Calculated properties

ωB97M-V/C-PCM//B3LYP-D4 with no outer waters run on reaction of [TiF5(OH)]²⁻ with HF in water to give [TiF6]²⁻ and H2O (remark: not checked against measurements, and ωB97M-V/SMD's mean absolute error on binding constants is 8.1 log units) finished: decimal logarithm of the equilibrium constant K at 25 °C = 11.5
ωB97M-V/SMD//B3LYP-D4 with no outer waters run on reaction of [SnF4(OH)2]²⁻ with HF in water to give [SnF5(OH)]²⁻ and H2O (remark: not checked against measurements, and ωB97M-V/SMD's mean absolute error on binding constants is 8.1 log units) finished: decimal logarithm of the equilibrium constant K at 25 °C = 8.8, standard Gibbs free energy of reaction at 25 °C = -50.0 kJ mol⁻¹
r2SCAN-D4/SMD//B3LYP-D4 with 12 explicit outer waters run on ligand-exchange equilibrium [Zr(OH)4(H2O)2] + H3PO4 ⇌ [Zr(HPO4)(OH)2(H2O)3] + H2O in water, ligand, in any protonation state: phosphate (remark: not checked against measurements, and ωB97M-V/SMD's mean absolute error on binding constants is 1.8 log units) finished: decimal logarithm of the equilibrium constant K at 25 °C = 6.8
DLPNO-CCSD(T)/CBS//B3LYP-D4 plus ωB97M-V/SMD solvation with no outer waters and a literature proton hydration energy run on addition of H⁺ and Br⁻ to neutral [Ti(OH)4(H2O)2] in water to form [TiBr(OH)3(H2O)2] with elimination of H2O (remark: not checked against measurements, and ωB97M-V/SMD's mean absolute error on binding constants is 8.1 log units) finished: decimal logarithm of the equilibrium constant K at 25 °C = 9.0
r2SCAN-D4/SMD//B3LYP-D4 with no outer waters run on aqueous-phase complexation reaction Ti(OH)4(H2O)2 + C6H8O7 ⇌ Ti(C6H5O7)(OH)(H2O)2 + 3 H2O, ligand, in any protonation state: citrate (remark: not checked against measurements, and ωB97M-V/SMD's mean absolute error on binding constants is 8.1 log units) finished: decimal logarithm of the equilibrium constant K at 25 °C = 13.4
LC-ωPBE-D3(BJ)/SMD//B3LYP-D4 with no outer waters run on the aqueous equilibrium [Hf(HO2)(O2)(OH)3(H2O)]²⁻ + H2O2 ⇌ [Hf(HO2)2(O2)(OH)2]²⁻ + 2 H2O, ligand, in any protonation state: peroxide (remark: not checked against measurements, and ωB97M-V/SMD's mean absolute error on binding constants is 8.1 log units) finished: decimal logarithm of the equilibrium constant K at 25 °C = 3.6
r2SCAN-D4/SMD//B3LYP-D4 with no outer waters run on aqueous-phase complexation reaction Hf(OH)4(H2O)2 + C6H8O7 ⇌ Hf(C6H5O7)(OH)(H2O)3 + 2 H2O, ligand, in any protonation state: citrate (remark: not checked against measurements, and ωB97M-V/SMD's mean absolute error on binding constants is 8.1 log units) finished: decimal logarithm of the equilibrium constant K at 25 °C = 13.1
r2SCAN-D4/SMD//B3LYP-D4 with 12 explicit outer waters run on ligand-exchange equilibrium [Si(OH)4] + C4H6O5 ⇌ [Si(C4H4O5)(OH)2(H2O)] + H2O in water, ligand, in any protonation state: L-malate (remark: not checked against measurements, and ωB97M-V/SMD's mean absolute error on binding constants is 1.8 log units) finished: decimal logarithm of the equilibrium constant K at 25 °C = -3.2
LC-ωPBE-D3(BJ)/SMD//B3LYP-D4 with no outer waters run on aqueous-phase complexation reaction Ti(OH)4(H2O)2 + C6H6O3 ⇌ Ti(C6H5O3)(OH)3(H2O) + 2 H2O, ligand, in any protonation state: maltolate (remark: not checked against measurements, and ωB97M-V/SMD's mean absolute error on binding constants is 8.1 log units) finished: decimal logarithm of the equilibrium constant K at 25 °C = 10.3
r2SCAN-D4/SMD//B3LYP-D4 with no outer waters run on ligand-exchange equilibrium [Zr(OH)4(H2O)2] + C2H4O2 ⇌ [Zr(C2H3O2)(OH)3(H2O)2] + H2O in water, ligand, in any protonation state: acetate (remark: not checked against measurements, and ωB97M-V/SMD's mean absolute error on binding constants is 8.1 log units) finished: decimal logarithm of the equilibrium constant K at 25 °C = 5.4
DLPNO-CCSD(T)/CBS//B3LYP-D4 plus ωB97M-V/SMD solvation with no outer waters run on the aqueous equilibrium [MoOF4(H2O)] + HF ⇌ [MoOF4(HF)] + H2O (remark: not checked against measurements, and ωB97M-V/SMD's mean absolute error on binding constants is 8.1 log units) finished: decimal logarithm of the equilibrium constant K at 25 °C = -7.4
ωB97M-V/SMD//B3LYP-D4 with 12 explicit outer waters run on the aqueous equilibrium [Ti(OH)4(H2O)2] + C4H6O5 ⇌ [Ti(C4H3O5)(OH)(H2O)2] + 3 H2O, ligand, in any protonation state: L-malate (remark: not checked against measurements, and ωB97M-V/SMD's mean absolute error on binding constants is 1.8 log units) finished: decimal logarithm of the equilibrium constant K at 25 °C = 9.4, standard Gibbs free energy of reaction at 25 °C = -53.7 kJ mol⁻¹
DLPNO-CCSD(T)/CBS//B3LYP-D4 plus ωB97M-V/SMD solvation with no outer waters run on the aqueous equilibrium [Sn(OH)6]²⁻ + H4SiO4 ⇌ [Sn(H3SiO4)(OH)5]²⁻ + H2O, ligand, in any protonation state: silicate (remark: not checked against measurements, and ωB97M-V/SMD's mean absolute error on binding constants is 8.1 log units) finished: decimal logarithm of the equilibrium constant K at 25 °C = 5.9
ωB97M-V/SMD//B3LYP-D4 with no outer waters run on aqueous equilibrium [AsO2(OH)2]⁻ + C6H6O2 ⇌ [As(C6H4O2)(OH)4]⁻, ligand, in any protonation state: catecholate (remark: not checked against measurements, and ωB97M-V/SMD's mean absolute error on binding constants is 8.1 log units) finished: decimal logarithm of the equilibrium constant K at 25 °C = -0.1, standard Gibbs free energy of reaction at 25 °C = 0.4 kJ mol⁻¹
PBE0-D3(BJ)/SMD//B3LYP-D4 with 12 explicit outer waters run on formation of [Te(C3H2O4)(OH)5]⁻ and H2O from [TeO(OH)5]⁻ and C3H4O4 in aqueous media, ligand, in any protonation state: malonate (remark: not checked against measurements, and ωB97M-V/SMD's mean absolute error on binding constants is 1.8 log units) finished: decimal logarithm of the equilibrium constant K at 25 °C = 0.1
r2SCAN-D4/SMD//B3LYP-D4 with 12 explicit outer waters run on aqueous equilibrium [SiF3(OH)2]⁻ + HF ⇌ [SiF4(OH)(H2O)]⁻ (remark: not checked against measurements, and ωB97M-V/SMD's mean absolute error on binding constants is 1.8 log units) finished: decimal logarithm of the equilibrium constant K at 25 °C = 3.1